LaZn2P2 (I4/mmm) by PBEsol -> C33 143.5 GPa, C44 30.58 GPa, ħω_p (directional average) 3.655 eV, intraband plasma energy for polarisation parallel to the basal plane 3.373 eV, bare c-axis plasma frequency ω_p,c 4.161 eV, direction-averaged resistivity scaling figure of merit (ρ_0λ) 21.51 10⁻¹⁶ Ω m²
Hf4IrAu (P4/mmm) by PBEsol -> C33 192.4 GPa, C44 91.13 GPa, Poisson's ratio ν_H in the Hill approximation 0.332, aggregate compressional wave velocity V_P 3.866 km/s, polycrystalline transverse sound velocity 1.938 km/s, θ_D from the mean sound velocity 242.2 K
Rh4NiAu (P4/mmm) by r²SCAN -> C33 298.5 GPa, C44 117.5 GPa, Poisson's ratio ν_H in the Hill approximation 0.316, aggregate compressional wave velocity V_P 5.269 km/s, polycrystalline transverse sound velocity 2.731 km/s, θ_D from the mean sound velocity 379.0 K
RbNaSe (P4/nmm) by GAM -> C33 28.89 GPa, C44 9.09 GPa, Poisson's ratio ν_H in the Hill approximation 0.266, aggregate compressional wave velocity V_P 3.178 km/s, polycrystalline transverse sound velocity 1.794 km/s, θ_D from the mean sound velocity 185.1 K
Ba3HfZr2O9 (P-3m1) by PBEsol -> C33 281.9 GPa, C44 111.5 GPa, Poisson's ratio ν_H in the Hill approximation 0.247, aggregate compressional wave velocity V_P 6.545 km/s, polycrystalline transverse sound velocity 3.794 km/s, θ_D from the mean sound velocity 513.7 K
MgNi2Ga (P63/mmc) by PBEsol -> C33 126.5 GPa, C44 44.52 GPa, Poisson's ratio ν_H in the Hill approximation 0.285, aggregate compressional wave velocity V_P 5.186 km/s, polycrystalline transverse sound velocity 2.842 km/s, θ_D from the mean sound velocity 394.7 K
ZrPd (P4/nmm) by PBEsol -> C33 213.7 GPa, C44 65.66 GPa, Poisson's ratio ν_H in the Hill approximation 0.338
ScCu2GaO4 (P-3m1) by PBEsol -> C33 441.0 GPa, C44 24.39 GPa, Poisson's ratio ν_H in the Hill approximation 0.350, aggregate compressional wave velocity V_P 6.427 km/s, polycrystalline transverse sound velocity 3.089 km/s, θ_D from the mean sound velocity 455.1 K
CaIrRuSi2 (I-4m2) by PBEsol -> C33 198.7 GPa, C44 72.16 GPa, Poisson's ratio ν_H in the Hill approximation 0.259, aggregate compressional wave velocity V_P 5.658 km/s, polycrystalline transverse sound velocity 3.226 km/s, θ_D from the mean sound velocity 419.2 K
ZrPt2O6 (P-31m) by PBEsol -> C33 209.6 GPa, C44 127.9 GPa, Poisson's ratio ν_H in the Hill approximation 0.323, aggregate compressional wave velocity V_P 6.012 km/s, polycrystalline transverse sound velocity 3.077 km/s, θ_D from the mean sound velocity 456.0 K
MgMoN2 (P63/mmc), at 6 GPa by r²SCAN -> C33 593.3 GPa, C44 201.8 GPa, Poisson's ratio ν_H in the Hill approximation 0.202, aggregate compressional wave velocity V_P 9.451 km/s, polycrystalline transverse sound velocity 5.776 km/s, θ_D from the mean sound velocity 898.3 K
TiMoCN (P31m) by PBEsol -> C33 567.0 GPa, C44 125.2 GPa, Poisson's ratio ν_H in the Hill approximation 0.302, aggregate compressional wave velocity V_P 8.102 km/s, polycrystalline transverse sound velocity 4.311 km/s, θ_D from the mean sound velocity 652.8 K